Computed values

NiSc2O4 (P4122) by r2SCAN+U => volume per atom 11.7 Å^3/atom
Nb2VMn3 (P63/mmc) by r²SCAN => maximum local magnetic moment 2.65 Bohr magnetons, spontaneous magnetization 0.00 T, abs((N_↑ − N_↓)/(N_↑ + N_↓)) at EF 0.00 %
Ba8Nb7O24 (P3m1) by r²SCAN (remark: the magnetic order is undecided) => magnetization M 0.01 Bohr magnetons per atom
Si6B7P7H36 (R3) by r²SCAN => electronic contribution to the dielectric constant from r2SCAN 1.50
Ta4FeSi (P4/mcc) by r²SCAN => maximum local magnetic moment 1.58 Bohr magnetons, spontaneous magnetization 0.00 T, abs((N_↑ − N_↓)/(N_↑ + N_↓)) at EF 0.00 %, energy of the lowest non-ferromagnetic order relative to the ferromagnetic state -18 meV per magnetic atom
LiCaCuGeSe4 (I-4), (110) surface by r²SCAN => γ_surf 0.55 J m⁻²
ErFe3B2 (P6/mmm) by r²SCAN => G 105 GPa, E 257 GPa
CuCdO2 (P21/m) by r2SCAN+U => G 26 GPa, E 69 GPa